Formula  Symmetry  Theory  Remark  Highest zone-center phonon frequency [cm-1]
Zr₄CN₃  C2/m  DFT-PBEsol  without LO-TO splitting  598
RuSeTe  Pmn2₁  PET-OMAD-S (machine-learned potential)  without LO-TO splitting  251
PbSnSTe  R3m  MACE-MPA-0 (machine-learned potential)  without LO-TO splitting  158
In₄N₃Cl₃  Cm  PET-OMat-S (machine-learned potential)  without LO-TO splitting  718
LaBiO2I2  P4mm  SevenNet-0+D3(BJ) (machine-learned potential)  without LO-TO splitting  422
NiZnSn₂  P-3m1  DFT-PBEsol  without LO-TO splitting  236
InGaNSb  R3m  DFT-PBEsol  without LO-TO splitting  539
Li₂TaNbO₆  Amm2  DFT-PBE  without LO-TO splitting  862
In₂AlNP₂  P3m1  DFT-PBEsol  without LO-TO splitting  508
Pt₃Pd₂  C2/m  PET-OMAD-S (machine-learned potential)  without LO-TO splitting  205
InGaSSe  R3m  PET-OMat-S+D3(BJ) (machine-learned potential)  without LO-TO splitting  298
TiMoGe₂Si₂  F222  SevenNet-0 (machine-learned potential)  without LO-TO splitting  319
Mo₆C₅  C2/m  MACE-MPA-0 (machine-learned potential)  without LO-TO splitting  708
NbVP₂  Imm2  PET-MAD-S 1.6 (machine-learned potential)  without LO-TO splitting  389
Ni₂GeSi  Pmc2₁  PET-OMat-S (machine-learned potential)  without LO-TO splitting  363
MgSn₃O₄  I4mm  MACE-MPA-0+D3(BJ) (machine-learned potential)  without LO-TO splitting  534